ZnO (P3m1), (0001) biaxial strain, ε = +3.6%
functional: PBEsol
hole conductivity effective mass (directional harmonic mean): 0.360 m₀
median photon energy of the optical transitions: 5.471 eV
E_strained − E_unstrained: 20.75 meV per atom
average in-plane stress (tensile positive): 7.708 GPa
lab value: unstrained ZnO (P63mc): hole mass 0.59 m_e (overall value)

Na2CdSnSe4 (I-4)
functional: LDA
hole conductivity effective mass (directional harmonic mean): 0.449 m₀